Computed values

bare, unpassivated (001) surface of the monoclinic polymorph of HfO2, B atom (in BCl2; bonded to 2 Cl, and to 2 O of the surface) of reacted BCl3 (split into BCl2 (on Hf and O) and Cl (on Hf)), coverage 0.95 per nm² by r²SCAN+rVV10 (remark: the surface is metastable, as it has a lower form; other products may be lower) → shortest bond length B-Cl 1.91 Å, longest bond length B-Cl 2.05 Å, shortest bond length B-O (to the surface) 1.40 Å, longest bond length B-O (to the surface) 1.41 Å, height above the adsorbate-free surface's top heavy atom 0.4 Å
clean Mo(110), B atom (bonded to 3 Cl, and to 3 Mo of the surface) of intact adsorbed BCl3, coverage 0.89 per nm² by r²SCAN+rVV10 (remark: at best metastable, as a reacted form is lower) → shortest bond length B-Cl 1.88 Å, longest bond length B-Cl 1.89 Å, shortest bond length B-Mo (to the surface) 2.36 Å, longest bond length B-Mo (to the surface) 2.60 Å, height above the adsorbate-free surface's top heavy atom 2.0 Å
clean NiAl(110), B atom (bonded to 3 Cl, and to Ni of the surface) of intact adsorbed BCl3, coverage 1.08 per nm² by r²SCAN+rVV10 → shortest bond length B-Cl 1.82 Å, longest bond length B-Cl 1.99 Å, bond length B-Ni (to the surface) 2.02 Å, height above the adsorbate-free surface's top heavy atom 1.9 Å